Calculated properties

CF3COOH on H-terminated diamond(100)-(2×1), one H per dimer atom (adsorbed without dissociation, 0.99/nm²) was studied in r²SCAN+rVV10, where its total Bader charge summed over the adsorbate atoms, net of nuclear charge equals -0.03 e and its vacuum energy level shift on adsorption equals 0.17 eV. Within RPBE, diffusion of Ru-site Zr via Ru vacancies in hcp ruthenium in P6_3/mmc, hexagonal (path: the lowest for long-range travel) (remark: a rival form or path lies close; the same calculation in PBEsol missed its lab check) is found to have a lowest eigenvalue of the saddle-point elastic dipole tensor relative to the orientation-averaged ground state (positive for lattice expansion) of 0.2 eV, a middle eigenvalue of ΔP = P_saddle − ⟨P_ground state⟩, with ⟨ ⟩ the average over orientations (positive for lattice expansion) of 6.4 eV and a largest eigenvalue of ΔP_ij = P_ij(saddle) − ⟨P_ij(ground state)⟩ averaged over orientations (positive for lattice expansion) of 10.8 eV. One impact of a neutral 25 eV Ar atom on rearranged form of amorphous SiO2 with F (incident along the normal, aimed at a point 0.1 Å from the middle of the widest gap between the top atoms, on a line that passes 1.84 Å from F 0.5 Å below the top and 1.56 Å from O 1.2 Å below the top, slab at 0 K, depths below the host's highest atom, negative above it) was studied in r²SCAN molecular dynamics (remark: one trajectory, not a mean; a learned potential made the glass), where its instantaneous depth of the bombarding particle 1.2 fs into the trajectory equals -2.16 Å, its instantaneous depth of the bombarding particle 7.1 fs into the trajectory equals -1.51 Å, its instantaneous depth of the bombarding particle 13 fs into the trajectory equals -0.87 Å, its instantaneous depth of the bombarding particle 19.2 fs into the trajectory equals -0.22 Å, its instantaneous depth of the bombarding particle 25.8 fs into the trajectory equals 0.42 Å and its instantaneous depth of the bombarding particle 32.8 fs into the trajectory equals 1.03 Å. Within RPBE//rev-vdW-DF2, OH adsorbed on the Al-terminated Al3Ti(110) surface (remark: the same calculation in rev-vdW-DF2 missed its lab check) is found to have a formation energy (reference species: H2O(g), H2(g)) of -0.93 eV. NaBi in P4/mmm, tetragonal (relaxed using the r2SCAN functional) was studied in HSE06 (remark: without dispersion, so weakly bound layers or chains may lie too far apart; the lattice has imaginary phonons at 295 K in one or more functionals), where its resistivity–mean free path product for transport along a, constant-λ approximation equals 9.65 ×10⁻¹⁶ Ω m², its (ρ₀λ)_c, constant mean free path equals 37.4 ×10⁻¹⁶ Ω m² and its resistivity-mean free path product ρλ in the constant-λ approximation (from the orientationally averaged conductivity) equals 12.8 ×10⁻¹⁶ Ω m². HI/W(110) was studied in detailed balance with unit sticking on rev-vdW-DF2 (remark: this method missed its lab check on binding energies), where its common logarithm of the desorption rate coefficient k_des in s⁻¹ at 200 °C equals 6.5, its common logarithm of the desorption rate coefficient k_des in s⁻¹ at 300 °C equals 8.0 and its common logarithm of the desorption rate coefficient k_des in s⁻¹ at 400 °C equals 9.0. Within r2SCAN, an O atom (bonded to 3 In; 2.83 Å from the defect) at interstitial H (charge -1; as a hydroxyl; nearest metals In at 2.6 Å, In at 2.6 Å, In at 2.6 Å, In at 2.7 Å and In at 3.4 Å) in amorphous phase of In-Ga-Zn-O with 10:1:1 cation stoichiometry (remark: not checked against measurements; a learned potential made the glass; it may ionize in a larger cell; metals trap two of the electrons, and in HSE06 such forms are almost never as stable as charge +1; without the cell's charged background, about 0.2 eV higher per unit of positive charge; with the core hole its sign may differ) is found to have an initial-state O 1s core-level binding energy shift relative to the O average in the defect-free film of -0.29 eV and a ΔE_B(O 1s, initial state) with respect to the same site in the defect-free cell of -0.40 eV. Within transition-state theory on optB88-vdW//r²SCAN+rVV10, the reaction O-H* + Hf(NMe2)4 → O-Hf(NMe2)3* + HNMe2 (Hf(NMe2)4 = tetrakis(dimethylamido)hafnium) at a full inhibitor layer of butylphosphonic acid (bound by BuPO3H2 + OH* → PC4H10O3* + H2O; 4.5 per nm²), less one molecule per cell, on hydroxylated m-ZrO2(-111) with 4.5 × 10¹⁴ bridging OH/cm² (10 Pa gas pressure, 1.33 nm² cell) (remark: not checked against measurements; a higher saddle may lie on the way; an unconfirmed saddle; the reference layer relaxed to a lower form; the separated products may be too high; with estimated vibrations) is found to have a base-10 logarithm of the per-site net rate in s⁻¹ at 150 °C, assuming no competing reactions of -15.0, a base-10 logarithm of the per-site net rate in s⁻¹ at 250 °C, assuming no competing reactions of -13.7 and a base-10 logarithm of the per-site net rate in s⁻¹ at 350 °C, assuming no competing reactions of -12.8. SiC in P63mc (4H polytype, in shear on (11-22) along [-1-123], other stresses relaxed) was studied in r2SCAN, where its energy increase ΔE relative to the unsheared crystal at 1.4% shear strain equals 1.2 meV/atom, its energy increase ΔE relative to the unsheared crystal at 3.5% shear strain equals 7.4 meV/atom, its energy increase ΔE relative to the unsheared crystal at 7% shear strain equals 28.8 meV/atom, its energy increase ΔE relative to the unsheared crystal at 10.5% shear strain equals 63.1 meV/atom, its energy increase ΔE relative to the unsheared crystal at 14% shear strain equals 109.0 meV/atom and its energy increase ΔE relative to the unsheared crystal at 17.5% shear strain equals 165.1 meV/atom. NiAl in Pm-3m (in tension along [100], other stresses relaxed) was studied in r2SCAN, where its true axial stress σ_t under 15% tensile strain equals 9.25 GPa, its true axial stress σ_t under 17.5% tensile strain equals 10.5 GPa, its true axial stress σ_t under 20% tensile strain equals 11.6 GPa, its true axial stress σ_t under 22.5% tensile strain equals 12.8 GPa, its true axial stress σ_t under 25% tensile strain equals 14.6 GPa and its true axial stress σ_t under 27.5% tensile strain equals 17.0 GPa. the reaction Ni(Cp)* → Ni(cyclo[CCHCHCHCH])* + H* on Ni(111) was studied in harmonic transition-state theory on RPBE//rev-vdW-DF2 (remark: the barrier may be too low, as DFT didn't follow the whole path), where its base-10 logarithm of the forward reaction rate constant in s⁻¹ at 200 °C equals -0.7, its base-10 logarithm of the forward reaction rate constant in s⁻¹ at 300 °C equals 1.6, its base-10 logarithm of the forward reaction rate constant in s⁻¹ at 400 °C equals 3.2 and its 300 °C reverse rate constant per site at unit coverages, log10(k/s⁻¹) equals 8.4. wurtzite Al0.75Sc0.25N with 8.33% Mg and 8.33% Hf on the cation sublattice (fully relaxed, single Al28Sc12Hf4Mg4N48 SQS, single domain) was studied in r2SCAN (remark: not checked against measurements), where its e33 piezoelectric coefficient equals 2.61 C/m2, its e31 piezoelectric coefficient equals -0.72 C/m2, its e15 piezoelectric coefficient equals -0.24 C/m2 and its e31,f equals -2.47 C/m2. the gas-phase dissociative electron attachment e⁻ + CdMe2 → CdMe⁻ + CH3 was studied in r²SCAN-D4//ωB97X-D3(BJ) (remark: not checked against measurements), where its thermochemical threshold E_th(0 K) equals 1.58 eV. Within HSE06, a nearest-neighbor v_Si–v_O pair in hafnium silicate in I4_1/amd, tetragonal (charge -1, spin 1/2, about C1 symmetry, nucleus: Si with 4 O at 1.62 to 1.63 Å, 5.46 Å from the atom with the most spin) (remark: this charge is never the stable one) is found to have a ∫(ρ↑ − ρ↓) dV over the atom's Voronoi cell of 0.000 electrons. Within r²SCAN on HSE06 geometries, a nearest-neighbor v_O–In_Hf pair in baddeleyite-type hafnium oxide (charge 0, spin 1/2, on the O site with 3 Hf at a mean 2.08 Å, about C1 symmetry, nucleus: In with 5 O at 2.12 to 2.32 Å, part of the defect and with the most spin) (remark: this charge is never the stable one; the isotropic part lacks core polarization) is found to have an isotropic hyperfine coupling constant a_iso for ¹¹⁵In of 2975 MHz and an axial hyperfine parameter b for indium-115 (with A∥ = a + 2b) of 71.1 MHz. A Ru atom (bonded to 4 O, and to Ir of the surface) of intact adsorbed RuO4 on bare Ir(111) (coverage 0.98 per nm²) was studied in PBEsol ΔSCF on r²SCAN+rVV10 geometries (remark: not checked against measurements; at best metastable, as a reacted form is lower; less sure for a transition metal in a compound), where its ruthenium 3d5/2 core-electron binding energy shift (ΔCEBE) from Ru bonded to 4 O in gaseous RuO4, after addition of the work function of the surface without adsorbate equals -7.13 eV. Within B2GP-PLYP-D3(BJ)//ωB97X-D3(BJ), gaseous PEt (name: ethylphosphorus) (remark: not checked against measurements) is found to have a vertical IE of 8.85 eV, an adiabatic ionization energy of 8.14 eV, an EA_v of 0.59 eV, an electron affinity (adiabatic) of 0.67 eV and a VDE (anion) of 0.66 eV. Within optB88-vdW//rev-vdW-DF2, the reaction MoF5* + BH2* → MoF4* + BH2F* on Mo(110) precovered with 23.2 B per nm² (1.12 nm² cell) (remark: this method puts whole depositions too far uphill; a ligand has nearly left the adsorbed molecule; an adsorbed state may be short-lived; a bond is so stretched that an adsorbate may be little more than its pieces) is found to have an energy change of the surface reaction, each species adsorbed on its own of -1.16 eV. An O atom (bonded to 1 In and 2 Ga; 3.79 Å from the defect) at an O vacancy holding one H (charge +1; as H on metal; the missing O was bonded to 2 In and 1 Zn; nearest metals In at 2.0 Å, Zn at 2.1 Å, In at 2.1 Å, Ga at 3.5 Å and In at 3.5 Å) in amorphous phase of In-Ga-Zn-O with 4:2:3 cation stoichiometry was studied in HSE06 on r²SCAN geometries (remark: such values missed their lab check; a learned potential made the glass), where its ¹⁷O NMR quadrupolar coupling parameter C_Q equals 3.48 MHz. the gas-phase reaction CH3I → CH3 + I was studied in PBE0-D3(BJ), where its enthalpy of reaction at 298 K equals 231.3 kJ mol⁻¹ and its ΔS_rxn (298 K, 1 bar) equals 122 J/(mol K). rutile TiO2 with 1 Ti replaced by Al and 1 by Ta in a supercell of 16 formula units (lowest arrangement found, stress-free, space group Fmmm, the ideal rutile cell's axes a ≤ b) was studied in PBEsol on r²SCAN+rVV10 geometries (remark: this method missed its lab check), where its ion-clamped dielectric constant in the a direction equals 6.96, its ε^∞_bb equals 6.96 and its optical dielectric constant along the c axis equals 8.27. Within rev-vdW-DF2, AlH(CH3)2/Al-terminated RuAl(100) with an Ru precoverage of 22.3 nm⁻² (surface cell area 1.07 nm²) (remark: a bond is so stretched that an adsorbate may be little more than its pieces; the program warned about an electronic state; an adsorbed state may be short-lived; it may split as it lands; the layer is metastable) is found to have a q_Bader(ads) of 0.75 e, a work function change upon adsorption, ΔΦ of -0.74 eV and a wavenumber of the stiffest harmonic adsorbate mode of 3040 cm⁻¹. the gas-phase dissociation Ru(PMe3) → Ru + PMe3 was studied in ωB97M-V//ωB97X-D3(BJ) (remark: not checked against measurements; an atom's spin-orbit lowering may be too small), where its dissociation energy at 0 K equals 1.61 eV. the gas-phase dissociative electron attachment e⁻ + W(NtBu)2(NMe2)2 → W(NtBu)(NMe2)2 + NtBu⁻ was studied in B2GP-PLYP-D3(BJ)//ωB97X-D3(BJ) (remark: not checked against measurements), where its thermochemical threshold E_th(0 K) equals 5.47 eV. one Ir adatom on unpassivated Ge(100) with buckled Ge–Ge dimers in a p(2×2) arrangement was studied in PBEsol (remark: the same calculation in r2SCAN+rVV10 missed its lab check on metal adatoms; the adatom is metastable, as it's lower once it enters or rearranges the surface), where its E_ads (vs. isolated atom, negative = bound) equals -6.509 eV. Within PBEsol, interstitial Hf in Hf2Si in I4/mcm (remark: the same calculation in r2SCAN missed its lab check on diffusion in compounds; a lower path may exist) is found to have a migration barrier in the basal plane of 0.17 eV, an activation energy for diffusion in the basal plane (formation + migration), stoichiometric crystal at 300 °C of 7.17 eV, a c-axis migration barrier of 0.60 eV and an activation energy for diffusion along c (formation + migration), stoichiometric crystal at 300 °C of 7.60 eV. Within r2SCAN, In-site Ge with added H close to the a-HfO2/a-In3GaZn2O8 interface (at a depth of 3.3 Å in amorphous In3GaZn2O8 from interface 1) (remark: one site in one model; its depth differs with its charge; not checked against measurements) is found to have a DFT reaction energy of passivation against H2 molecules, E_F at mid-gap in amorphous In3GaZn2O8 (negative values exothermic) of -1.01 eV. An O atom (neighbours Ga at 1.87 Å (which has 4 O), In at 2.17 Å (5 O), In at 2.21 Å (6 O); 2.96 Å from the defect) at an O vacancy (charge 0; the missing O was bonded to 1 In, 1 Ga and 2 Zn; nearest metals Ga at 1.7 Å, Zn at 1.8 Å, Zn at 1.9 Å, In at 2.6 Å and Ga at 3.3 Å) in amorphous phase of In-Ga-Zn-O with 3:1:2 cation stoichiometry (broadening of 1 eV, energy axis shifted so the ZnO peak matches experiment) was studied in LAK with a full core hole on r²SCAN geometries (remark: not checked against measurements; a learned potential made the glass), where its O K-edge σ_abs at peak 1 of 2 equals 0.88 Mb and its absolute height of the 2nd of 2 peaks in the oxygen K-edge absorption spectrum equals 0.87 Mb. A Li_i center in bromellite (beryllium oxide) was studied in DD-RSH-CAM (remark: a lower state may be missing; a further charge may be stable; this method missed its lab check), where its most positive stable charge equals 1 e and its lower end of the stable charge-state range equals 0.00 e. Within r²SCAN+rVV10 on rescaled rev-vdW-DF2 geometries, F in-diffusion at Al/Sc-terminated Al3Sc(111) (F coverage 1.1 atoms/nm², from the most stable surface site to the most stable subsurface site up to 2.15 Å deep) (remark: not checked against measurements) is found to have an effective barrier for the overall process, ZPE not included of 2.15 eV. Within rev-vdW-DF2, N at the coincidence interface of Ru(0001) with two sheets of graphene (one solute atom per 0.82 nm², matched at 13:16 surface cells, rotated by 13.9°, graphene strained by -1% and -1%) (remark: not checked against measurements; an idealized interface, with no sites tried inside the graphene) is found to have an E_seg,min (from a bulk Ru interstitial site, negative if bound) of -1.75 eV. Within PBEsol on HSE06 geometries, a nearest-neighbor v_O–C_Al pair in α-alumina in R-3c, rhombohedral (charge 0, spin 1/2, about C1 symmetry, nucleus: O with 3 Al at 1.76 to 1.84 Å, 2.75 Å from the atom with the most spin) (remark: this charge is never the stable one) is found to have a ¹⁷O hyperfine coupling (A_xx + A_yy + A_zz)/3 of -9.64 MHz, a ¹⁷O dipolar hyperfine coupling T (A∥ = a_iso + 2T) of -3.67 MHz, a ¹⁷O quadrupole coupling constant of 3.48 MHz and a ∫(ρ↑ − ρ↓) dV over the atom's Voronoi cell of 0.025 electrons.